Li$_2$TaNbO$_6$ (space group R3)
functional: PBE
one-third of the trace of the high-frequency dielectric tensor: 4.263
static refractive index n(0) averaged over directions: 2.065
birefringence n$_∥$ − n$_⊥$ relative to the optic axis: -0.396

ScAu2In (space group Fm-3m), (110) surface, 9.5 Å film
functional: r2SCAN+rVV10
electron work function: 4.31 eV

alpha-cadmium sulfate, (100)-oriented surface, 6.5 Å thick
functional: PBE+D3
VBM depth below vacuum: 7.64 eV

galena (PbS) (space group Fm-3m), (001) surface, 11.8 Å film
functional: PBEsol
conduction band minimum below the vacuum level: 3.30 eV
observed: PbS (Fm-3m): electron affinity = 4.6 eV (300 K)